DFT-PBEsol run on monoclinic Mg2 O6 Si1 Sn1 (C2/m) (remark: doubtful: the cell and its end members may not have kept one structure) finished: excess enthalpy over a mechanical mixture of Cmcm MgSiO3 and Cmcm MgSnO3 = 46.17 meV atom⁻¹